Calculated properties

r2SCAN+rVV10 gives the band of the Si-O stretch of O bonded to Si and Zr (one mode per cell) at the reacting site before the step Zr-O-H* + HfCl4 → Zr-O-HfCl3* + HCl (earlier: ZrCl4 binds at O-H and loses Cl as HCl, then H2O replaces the grafted group's Cl with OH, releasing HCl (three times)) on α-cristobalite SiO$_2$(101) slab bearing 4.9 single silanols (≡Si-OH) per square nanometer of surface (1.6 nm² per periodic cell) (remark: not checked against measurements) an IR intensity per cell with the field normal to the surface of 580 km/mol.